Calculated properties

Q: What does PBEsol give for cubic strontium fluoride [Fm$\bar{3}$m, cubic]?
A: The calculated smallest direct gap is 6.971 eV.

Q: What does PW91 give for ZrWSi(010) [Ima2, orthorhombic] (9.4 Å film)?
A: The density of states within about 0.2 eV of the Fermi level is 0.837 states/eV per atom.

Task: estimate the PET-MAD-S 1.6 (machine-learned potential) result for hexagonal magnesium diboride(11$\bar{2}$0) (6.2 Å film).
Answer: surface energy 2.48 J/m²

Q: What does LDA give for the (11$\bar{2}$0) surface of sodium ferrite (NaFeO$_{2}$) [R$\bar{3}$m, rhombohedral] (4.3 Å film)?
A: The magnetic moment is 0.70 μB per atom.

Task: estimate the PBE result for ZrOTe [P2$_{1}$3, cubic].
Answer: density 6.902 g/cm³, mean distance to the nearest neighbour 2.404 Å, lattice constant a 6.091 Å and mean distance from Te to its 11 nearest neighbours 3.170 Å

Task: estimate the MACE-MPA-0 (machine-learned potential) result for Lu$_{2}$TaNbO$_{8}$ [P2, monoclinic].
Answer: elastic Debye temperature 361.1 K

Task: estimate the SCAN result for In4Se3S [Pm-3m] (remark: doubtful: it includes the strain energy of another functional's geometry).
Answer: formation energy -0.48 eV per atom

Q: What does rVV10 give for sulfur-site antimony (Sb$_{\mathrm{S}}$) (site 2 of 4) in W$_{3}$MoS$_{8}$ [P$\bar{6}$m2, hexagonal] (1 in 24) (remark: doubtful)?
A: The net spin moment of the cell is 0.235 μB and the largest spin moment on one atom is 0.029 μB.

Q: What does PBEsol give for the (110) surface of rock-salt ScS [Fm-3m] (7.3 Å film)?
A: The surface energy is 1.13 J/m².

Q: What does r2SCAN+rVV10 give for a two-dimensional crystal of Sn$_{2}$SSe [Amm2, orthorhombic] (3 layers)?
A: The mean distance to the nearest neighbour is 2.629 Å, the height between the outermost atoms is 14.55 Å and the mean spacing of the layers is 5.835 Å.

Task: estimate the r2SCAN result for a neutral oxygen vacancy defect (Vac$_{\mathrm{O}}$) in α-stannous oxide [P4/nmm, tetragonal] (under -0.75% of biaxial strain in the (001) plane, 32-atom cell).
Answer: density of states within about 0.4 eV of the Fermi level 0.041 states/eV per atom

Q: What does PBE+D3(BJ) give for HfTeSe [P3m1, trigonal]?
A: The volume is 26.5 Å³ per atom.

Q: What does PBE give for Si$_{9}$C [R3m, rhombohedral]?
A: The density of states within about 0.4 eV of the Fermi level is 0.074 states/eV per atom.

Q: What does MACE-MPA-0 (machine-learned potential) give for MgCdSe2O8 [C2/m]?
A: The shear modulus (Hill average) is 29.54 GPa, the Young's modulus (Hill average) is 74.78 GPa, the highest zone-centre vibration of the computed cell is 874.1 cm⁻¹, the energy of mixing from MgSeO4 and CdSeO4 in the Cmcm structure is -1.478 meV/atom, the Poisson's ratio (Hill average) is 0.266 and the longitudinal speed of sound in a polycrystal is 4.712 km/s.

Task: estimate the PBE result for O_{i}[0] in AuCrS2 [R-3m] (supercell of 28 atoms).
Answer: largest shift of a host atom 0.487 Å

Task: estimate the LDA result for L10 CoNi(110) (3.4 Å film).
Answer: density of states within about 0.2 eV of the Fermi level 1.504 states/eV per atom, spin polarisation near the Fermi level -70.30 % and largest spin moment on one atom 1.749 μB